HSE06 gives the (010) surface of Ti3C (space group Immm) (12.5 Å film) a calculated Eg of 0.0 eV.
r2SCAN predicts that a neutral Ti antisite on the Ta site (Ti(Ta)) in Ta3Ti2Ge3 (space group P63/mcm) (32-atom cell) has a mean radial displacement of the defect's first coordination shell (positive outward) of 0.034 Å.
HSE06 gives the (100) surface of Sn2CaRb2Se4 (space group C2/m) (7.7 Å film) a calculated Eg of 2.1 eV.
PET-OMat-S (machine-learned potential) gives a neutral Se vacancy in LaAgOSe (space group P4/nmm) (32-atom cell, from the pure elements) an E_f of 2.0 eV.